compound  symmetry  system  functional  electronic DOS in a window of about ±0.2 eV centered on the Fermi energy [states/eV per atom]
tetragonal Zr2Ge  No. 140  (101) surface plane, 6.2 Å film  PBEsol  1.054
orthorhombic InBi2SbTe6  No. 44  (010) surface plane, 9.5 Å film  PBEsol  0.588